Calculated properties

r²SCAN run on IrAu7 (space group Fm-3m) finished: polycrystalline Poisson's ratio ν (Hill average) = 0.458, longitudinal acoustic velocity (polycrystalline average) = 3.199 km/s, S-wave velocity of the polycrystalline material = 0.888 km/s, elastic Debye temperature θ_D = 117.0 K
HSE06 run on trigonal HgSiSe (space group P3m1) finished: electronic density of states near the Fermi level (within about 0.2 eV) = 0.239 states/eV per atom, average Fermi velocity = 9.357 10⁵ m/s
r²SCAN run on orthorhombic SrY2S3 (space group Immm) finished: electronic density of states near the Fermi level (within about 0.2 eV) = 0.348 states/eV per atom, relative energy E_rel vs. the P-3m1 (form 1) polymorph = 32.21 meV per atom
PBEsol run on orthorhombic BaSrPt2Ge6 (space group Amm2) finished: volume = 20.7 A^3/atom
HSE06 run on monoclinic PbN3Br (space group P2_1/m), in the unit cell of PbN3Cl finished: calculated band gap = 3.83 eV
r²SCAN run on cubic Nb (space group Im-3m), under +5.4% shear between [110] and [001] (remark: doubtful: the k-mesh, or the interpolation on it, may be too coarse) finished: energy difference ΔE with respect to the unstrained lattice = 1.848 meV per atom, τ = 0.636 GPa
LDA run on trigonal Hf2TiS5Se (space group P3m1), in the unit cell of Hf2SnS5Se (remark: doubtful: the gap is so narrow that the bands may be crossed or inverted) finished: calculated band gap = 0.10 eV
AM05 run on cubic In2WBr6 (space group Fm-3m) finished: electronic density of states near the Fermi level (within about 0.2 eV) = 1.070 states/eV per atom
PBEsol run on monoclinic Mg6S3SeTe2 (space group Cm) (remark: doubtful) finished: hole conductivity effective mass (directional harmonic mean) = 0.545 m₀
vdW-DF2 run on rhombohedral Ag3Ru4 (space group R-3m), ε_biax = +2% in the (0001) plane finished: calculated band gap = 0.00 eV
PBEsol run on tetragonal RuCo2CuAl4 (space group I4/mmm) finished: electronic density of states near the Fermi level (within about 0.2 eV) = 0.371 states/eV per atom
PET-MAD-S 1.6 (machine-learned potential) run on Sr3Mg2Ag2P4 (space group P-3m1) finished: B_0 = 57 GPa